First-principles data

Q: What does GGA-PBEsol give for a selenium-for-chlorine substitution (Se(Cl)) in ClCsFH [Ima2] (1 of 8 replaced)?
A: The lattice constant a is 8.444 Å, the lattice constant b is 7.116 Å, the lattice constant c is 6.473 Å, the mean distance from the doped site to its nearest neighbour is 1.880 Å and the change in volume per atom is 0.033 %.

Task: estimate the PET-OMAD-S (machine-learned potential) result for α-ThSi2-type lanthanum disilicide.
Answer: volume 21 Å³ per atom

Task: estimate the GGA-PBEsol result for a neutral silicon-on-tin antisite (Si(Sn)) (4-fold site) in GeO8SiSn2 [I-4] (simulation box of 24 atoms).
Answer: mean outward shift of the defect site's first shell of neighbours -0.266 Å and largest shift of a host atom 0.362 Å

Task: estimate the AM05 result for the (101) surface of dizirconium silicide (Zr2Si) [I4/mcm] (slab thickness = 8.2 Å).
Answer: density of states within about 0.2 eV of the Fermi level 0.854 states/eV per atom

Q: What does GGA-PBE give for a neutral Al vacancy in Al4AsP3 [P-43m] (32-atom cell, from the pure elements)?
A: The formation energy is 4.8 eV.

Task: estimate the GGA-PBEsol result for the palladium nickel iridium silicide Pd2NiIr5Si8 [Cm].
Answer: volume 14 Å³ per atom

Q: What does DFT-LDA give for the (10-10) surface of cesium magnesium chloride (CsMgCl3) [P63/mmc] (slab thickness = 6.2 Å)?
A: The electron affinity is 0.6 eV.

Task: estimate the r²SCAN result for S substituting for Cl in AgCl [R-3m] (under +2.4% of biaxial strain in the (111) plane, 1 in 16).
Answer: computed widest gap near the Fermi level 1.242 eV and computed gap between filled and empty levels 0.000 eV
Measurements on undoped AgCl (Fm-3m) find a band gap of 3.3 eV (approximate).